First-principles data

## surface-hydroxylated (0001) α-Al2O3 (areal density of bridging OH = 15.3 nm⁻²), surface O atom (bonded to H and Al, and to Al of the adsorbate; donating 2 H bonds to O; 0.3 Å above the adsorbate-free surface's top heavy atom) beside intact adsorbed AlCl3, 0.73 nm⁻² coverage
r²SCAN ΔSCF on r²SCAN+rVV10 geometries results
remark: its lab check passed, but had no case like this
O 1s binding energy (referenced to the vacuum level of the adsorbate-free surface, calibrated to one measured line): 536.79 eV
EB(O 1s) − EB(substrate O 1s): 2.55 eV
O 1s CLS in the initial-state approximation, relative to the substrate peak: 2.08 eV
final-state (screening) contribution to the O 1s binding energy shift from the substrate line: 0.47 eV

## OH-terminated amorphous InGaZnO4 (6.9 OH nm⁻²), surface O atom (bonded to Zn and Ga, and to Al of the adsorbate; 0.5 Å below the adsorbate-free surface's top heavy atom) beside intact adsorbed AlCl3, 0.86 nm⁻² coverage
PBEsol ΔSCF on r²SCAN+rVV10 geometries results
remark: its lab check passed, but had no case like this; one small patch, and a learned potential made the glass; the surface is metastable, as it has a lower form; a bond of the surface opens
O 1s binding energy (referenced to the vacuum level of the adsorbate-free surface, calibrated to one measured line): 535.54 eV
EB(O 1s) − EB(substrate O 1s): 0.90 eV

## OH-terminated α-cristobalite SiO2(101) bearing 4.9 single Si–OH groups per square nanometer, O atom (in C6H15HfO3; bonded to C and Hf; one of 2 alike) of the adsorbed product of the step O-Hf(OiPr)3* + H2O → O-Hf(OH)(OiPr)2* + iPrOH (earlier: Hf(OiPr)4 monomer binds at O-H and loses OiPr as iPrOH), 0.61 nm⁻² coverage
r²SCAN ΔSCF on r²SCAN+rVV10 geometries results
remark: its lab check passed, but had no case like this; the product may have lower forms
O 1s binding energy (referenced to the vacuum level of the adsorbate-free surface, calibrated to one measured line): 536.82 eV
EB(O 1s) − EB(substrate O 1s): -1.16 eV
O 1s CLS in the initial-state approximation, relative to the substrate peak: -0.55 eV
final-state (screening) contribution to the O 1s binding energy shift from the substrate line: -0.61 eV

## (2×2)-O/Ru(0001) (0.25 ML, hcp hollow), O atom (bonded to Mo, and to 2 Ru of the surface) of intact adsorbed MoO2Cl2, 0.99 nm⁻² coverage
RPBE ΔSCF on r²SCAN+rVV10 geometries results
remark: its lab check passed, but had no case like this; at best metastable, as a reacted form is lower
Fermi-referenced O 1s XPS binding energy calibrated to a single measured peak: 529.89 eV